clean molybdenum (110) surface, reaction [C6H17N2Si]* + Ru(tmm)(CO)3 → [C6H17N2Si]Ru(tmm)(CO)2* + CO (Ru(tmm)(CO)3 = tricarbonyl(trimethylenemethane)ruthenium) at a full inhibitor layer of bis(dimethylamino)dimethylsilane (bound by SiMe2(NMe2)2 → SiC6H17N2* + ½ H2; 2.0 per nm²), 1.54 nm² cell, gas at 10 Pa
functional: transition-state theory on rev-vdW-DF2//r2SCAN+rVV10
remark: not checked against measurements; an upper limit; from a constrained structure, not a true saddle; the true top may be higher; with estimated vibrations
log10 of the rate constant of the reaction from the adsorbed state in s⁻¹ (250 °C): -6.2

clean copper (110) surface, reaction [C4H9S]* + MoCl5 → Cl* + [C4H9S]MoCl4 at a full inhibitor layer of butanethiol (bound by BuSH → C4H9S* + ½ H2; 5.6 per nm²), less one molecule per cell,, 1.08 nm² cell
functional: rev-vdW-DF2//r2SCAN+rVV10
remark: not checked against measurements; from a constrained structure, not a true saddle; the top may be a constrained point on the way into the layer
transition-state energy (relative to the separated reactants): -0.73 eV